Calculated properties

## interstitial C near the interface of SiO2 on 4H-SiC(1-100), 1.0 Å into the amorphous SiO2 from interface 2, bonded to 1 C + 1 O at charge +2, bonded to 1 C + 1 O + 1 Si at charge -2
DFT-r2SCAN results
remark: one site in one model; a metastable level in HSE06; the same calculation in HSE06 missed its lab check
transition level above valence band of 4H-SiC (+2/+1): 0.01 eV

## NiCp(NO) adsorbed on Al/Ni-terminated NiAl(110) precovered with 6.4 CH3 per nm², in-plane cell area 0.94 nm²
optB88-vdW//rev-vdW-DF2 results
remark: the same calculation in rev-vdW-DF2 missed its lab check on clean surfaces
adsorption energy (negative if bound): -1.90 eV
change in adsorption energy from the clean surface (positive if weaker): 0.33 eV

## Si-I, Au$_{Si}$-Se$_{Si}$ pair, spin-polarized, total moment 2 μB at charge state +1 and 1 μB at charge state 0
DD-r2SCAN results
remark: the spin is unsure; such values missed their lab check
emission width at 0 K (electron capture at charge +1): 0.10 eV
emission width at 0 K (hole capture at charge 0): 0.11 eV

## diffusion of the interstitial H along the coincidence interface of NiAl(110) with two sheets of graphene, 9 surface cells on 20 of graphene, rotated 30°, with graphene strained by 0.8% and -1.2%
rev-vdW-DF2 results
remark: the same calculation in r2SCAN missed its lab check; an idealized interface
migration barrier (along [001]): 0.24 eV
migration barrier (along [1-10]): 0.77 eV
migration barrier in the easiest direction minus the bulk's: -0.27 eV
migration barrier in the easiest direction minus the bulk's, plus the segregation energy: -1.35 eV

## 4H-SiC, S$_{C}$-C$_{i}$ pair, 4H polytype, charge +1, spin 1/2, on the hexagonal site of C, about C1 symmetry, nucleus: Si with 3 C at 1.80 to 1.85 Å and 1 S at 2.19 Å, 2.31 Å from the atom with the most spin
r2SCAN on HSE06 geometries results
net spin on the atom (in its Voronoi cell): 0.041 electrons

## TiN(111)/orthorhombic Hf$_{0.5}$Zr$_{0.5}$O$_2$/TiN(111) stack with 5.6 additional O atoms per nm², Cl on N's site (0.9 Å into the electrode from the electrode's outer plane that the polarization points towards; nearest its centre are Cl at 0.0 Å, Ti at 2.3 Å and Ti at 2.3 Å) in a stack
PBEsol on r2SCAN geometries results
remark: atoms' shifts narrowly missed their lab check; one small model of the interface; the oxide has a head-to-head domain wall
initial-state Ti 2p binding-energy shift caused by the defect (mean over 2 atoms 2.3 Å from the defect's centre, the lower in value of 2 sorts there): -0.51 eV
initial-state Ti 2p binding-energy shift caused by the defect (one atom 2.3 Å from the defect's centre, the higher in value of 2 sorts there): -0.38 eV
initial-state Ti 2p binding-energy shift caused by the defect (one atom 2.4 Å from the defect's centre): 0.03 eV
initial-state Ti 2p binding-energy shift caused by the defect (mean over 2 atoms 2.5 Å from the defect's centre): 0.03 eV
initial-state O 1s binding-energy shift caused by the defect (one atom 2.8 Å from the defect's centre): -0.10 eV
initial-state O 1s binding-energy shift caused by the defect (one atom 2.9 Å from the defect's centre): -0.14 eV

## amorphous In-Zn oxide (In:Zn = 1:3), O atom (bonded to 1 In and 3 Zn; 2.52 Å from the defect) at interstitial H (charge -1; as H on metal; nearest metals Zn at 1.6 Å, Zn at 1.7 Å, In at 3.0 Å, Zn at 3.0 Å and In at 3.1 Å)
HSE06 on r2SCAN geometries results
remark: such values missed their lab check; a learned potential made the glass; the structure isn't a minimum in HSE06; usually not the lowest form at this charge
quadrupole coupling C_Q of ¹⁷O: -0.58 MHz

## gaseous GaH2(NH3), name: amminedihydridogallium
binary-encounter-Bethe (BEB) theory on G0W0 levels//ωB97X-D3(BJ) results
remark: not checked against measurements
electron-impact ionization rate coefficient (Maxwellian electrons, kT = 2 eV): 9.9e-16 m³/s
electron-impact ionization rate coefficient (Maxwellian electrons, kT = 3 eV): 4.5e-15 m³/s
electron-impact ionization rate coefficient (Maxwellian electrons, kT = 5 eV): 1.9e-14 m³/s
electron-impact ionization rate coefficient (Maxwellian electrons, kT = 10 eV): 7.1e-14 m³/s

## VN(100), bare before modification, with each of 6.0 N per nm² replaced by 3 Cl, surface area of 0.67 nm² per cell
r2SCAN+rVV10 results
remark: a rebuilt layer, which a real surface needn't reach; its electronic state is in doubt
mean Bader charge before the modification (lifted surface V bonded to 4 Cl of the added atoms): 1.70 e
mean Bader charge after the modification (lifted surface V bonded to 4 Cl of the added atoms): 1.59 e
mean length of the intact back bonds to N before the modification (lifted surface V bonded to 4 Cl of the added atoms): 2.056 Å
mean length of the intact back bonds to N after the modification (lifted surface V bonded to 4 Cl of the added atoms): 2.047 Å

## the reaction CoCl* → Co* + Cl* on Co/Si-terminated CoSi2(110)
harmonic transition-state theory on optB88-vdW//rev-vdW-DF2 results
remark: the same calculation in rev-vdW-DF2 missed its lab check on barriers
log10 of the forward rate constant in s⁻¹ (200 °C): 12.3
log10 of the forward rate constant in s⁻¹ (300 °C): 12.3
log10 of the forward rate constant in s⁻¹ (400 °C): 12.3
log10 of the backward rate constant in s⁻¹ (300 °C, per site at unit coverages): 8.1

## wurtzite AlN, S$_{N}$-Si$_{Al}$ pair, +1 charge state, S = 1/2, symmetry close to Cs
PBEsol on HSE06 geometries results
net spin on all the Al atoms: 0.28 electrons
net spin on all the N atoms: 0.37 electrons
net spin on all the S atoms: 0.01 electrons
net spin on all the Si atoms: 0.35 electrons

## a-In–Ga–Zn–O with cation ratio In:Ga:Zn = 1:1:2, Ga atom (with a share of the trapped electrons; neighbours O at 1.87, 1.89 and 1.94 Å; nearest metal Zn at 2.34 Å; 2.52 Å from the defect) at interstitial H (charge -1; as a hydroxyl; nearest metals Ga at 2.3 Å, Zn at 2.5 Å, Ga at 2.5 Å, Ga at 2.8 Å and Zn at 3.0 Å)
HSE06 ΔSCF on r2SCAN geometries results
remark: not checked against measurements; a learned potential made the glass; metals trap two of the electrons, and in HSE06 such forms are almost never as stable as charge +1; includes a lasting rearrangement of the glass; without the cell's charged background, about 0.2 eV higher per unit of positive charge
core-level Ga 2p binding-energy shift (relative to its element's mean in the defect-free film): -0.81 eV

## amorphous In-Zn mixed oxide with a molar In-to-Zn ratio of 1:1, O atom (bonded to 3 In and 1 Zn; 3.03 Å from the defect) at an O vacancy holding one H (charge -1; as H on metal; the missing O was bonded to 1 In and 2 Zn; nearest metals Zn at 1.7 Å, In at 1.9 Å, Zn at 2.0 Å, Zn at 3.1 Å and Zn at 3.4 Å)
LAK on r2SCAN geometries results
remark: such values missed their lab check; a learned potential made the glass; it may ionize in a larger cell; metals trap two of the electrons, and in HSE06 such forms are almost never as stable as charge +1
quadrupole coupling C_Q of ¹⁷O: -2.29 MHz

## CH$_3$OH* → CH$_2$OH* + H* on acac-precovered Ir(111) (1.9 acac/nm²), 1.61 nm² cell, acac: acetylacetonate
RPBE//rev-vdW-DF2 results
remark: any barrier to entering the layer is left out
energy of the transition state relative to the gas-phase reactant: 0.68 eV

## m-HfO$_2$, Ti$_{Hf}$-N$_{i}$ pair, spin magnetic moments of 0 and 1 μB in charge states +3 and +2, respectively, metastable in charge state +2
DD-r2SCAN results
remark: it has rearranged away from the named sites; the host also self-traps holes; such barriers missed their lab check, and real ones can be far lower
classical capture barrier from the configuration-coordinate curves (hole capture at charge +2): 1.59 eV
Marcus capture barrier (hole capture at charge +2): 1.31 eV

## nonpolar orthorhombic Pbcn polymorph of HfO$_2$ at cation fractions of 6.25% La and 6.25% Nb, epitaxially strained to the (001) plane of the polar phase at -2% biaxial strain, in its own lowest-energy orientation, single Hf$_{28}$La$_2$Nb$_2$O$_{64}$ SQS
r2SCAN+rVV10 results
remark: not checked against measurements
shortest edge of the pseudocubic cell: 4.957 Å
middle edge of the pseudocubic cell: 5.152 Å
longest edge of the pseudocubic cell: 5.643 Å

## rutile SnO$_2$ in P4$_2$/mnm, N$_{O}$-Sb$_{Sn}$ pair, charge +1, spin 1/2, about Cs symmetry, nucleus: Sn with 5 O at 2.04 to 2.13 Å and 1 N at 2.14 Å, 2.14 Å from the atom with the most spin
DFT-HSE06 results
remark: the isotropic part lacks core polarization
isotropic ¹¹⁹Sn hyperfine coupling a: 309 MHz
axial ¹¹⁹Sn hyperfine coupling b (A∥ = a + 2b): 9.63 MHz

## gaseous WCl5(NMe3)⁻, triplet, anion of: pentachloro(trimethylamine)tungsten
ωB97X-D3(BJ) results
zero-point energy: 3.571 eV

## binding of neutral C$_6$H$_9$N$_3$O$_2$ to [TaO(OH)$_3$(H$_2$O)$_2$] in water yielding [TaO(C$_6$H$_8$N$_3$O$_2$)(OH)$_2$] and 3 H$_2$O, ligand, in any protonation state: L-histidinate
ωB97M-V/C-PCM//B3LYP-D4 with no outer waters results
remark: not checked against measurements, and ωB97M-V/SMD's mean absolute error on binding constants is 9.3 log units
log10 of the equilibrium constant at 25 °C: 13.3

## a-In–Ga–Zn–O with cation ratio In:Ga:Zn = 2:1:3, O atom (neighbours Ga at 1.98 Å (which has 5 O), Zn at 2.02 Å (6 O), In at 2.22 Å (5 O), In at 2.30 Å (6 O)), non-defective cell, melt-quench realization 3, spectrum broadened by 1 eV, photon energies calibrated using the experimental ZnO peak
r2SCAN with half a core hole results
remark: not checked against measurements; a learned potential made the glass
peak cross-section of the O K-edge absorption (1st of 4 peaks): 0.78 Mb
peak cross-section of the O K-edge absorption (2nd of 4 peaks): 1.07 Mb
peak cross-section of the O K-edge absorption (3rd of 4 peaks): 0.86 Mb
peak cross-section of the O K-edge absorption (4th of 4 peaks): 0.65 Mb

## Au_5/β-Si$_3$N$_4$(10$\bar{1}$0) with surface NH$_2$ and NH densities of 4.5 and 4.5 nm⁻², respectively, most stable flat-lying geometry
r2SCAN+rVV10 results
shortest Au-Au distance within the cluster: 2.53 Å
shortest distance to a surface N atom: 2.16 Å
net Bader charge on the cluster: -0.49 e
net Hirshfeld spin moment on the cluster: 0.9 μB
adhesion energy against the free cluster frozen in this shape (positive if bound): 5.01 eV

## shorted metal-ferroelectric-metal structure of Pca2_1 Hf$_{0.5}$Zr$_{0.5}$O$_2$(001) with Ta-terminated TaN(111) as top and bottom electrodes, 8 cation planes thick, ordered alloy, rock-salt TaN strained to fit the film, abrupt single-domain model, polarization counted from cubic fluorite, with 1 O removed for each outermost cation at its top interface
LDA on r2SCAN+rVV10 geometries results
remark: not checked against measurements; an electrode reconstructed; such voltages were far off in lab checks, mostly with the wrong sign
built-in voltage (top electron barrier minus bottom, at zero displacement field): -0.33 V

## OH-terminated amorphous Ta$_2$O$_5$ (4.7 OH/nm²), reaction O-Ta(NMe2)4* + H2O → O-Ta(NMe2)3(OH)* + HNMe2 (co-reactant's ligand exchange; following O-H* + Ta(NMe2)5 → O-Ta(NMe2)4* + HNMe2; the grafted Ta is bonded to one O and one OH of the surface), A = 1.27 nm² per surface cell
rev-vdW-DF2//r2SCAN+rVV10 results
remark: not checked against measurements; one patch of a glass that a learned potential made
adsorption energy before reaction (negative if bound): -0.07 eV
reaction energy (from the separated reactants to the separated products): 0.06 eV
reaction energy (from the separated reactants to the separated products, at the best site found): -0.80 eV
reaction energy (from the separated reactants to the adsorbed products, before desorption): -0.75 eV
desorption energy of the gaseous product: 0.81 eV

## aqueous conversion of [TaO(H2SiO4)(OH)3(H2O)]²⁻ (distorted octahedral, singlet, ligand bound by 1 O, protonated at O ×2) to [TaO(H2SiO4)(OH)3]²⁻ (octahedral, singlet, ligand bound by 2 O, protonated at O ×2), balanced by liquid water; ligand, in any protonation state: silicate
r2SCAN-D4/SMD//B3LYP-D4 with no outer waters results
remark: not checked against measurements
standard Gibbs energy change at 25 °C: 9.7 kJ/mol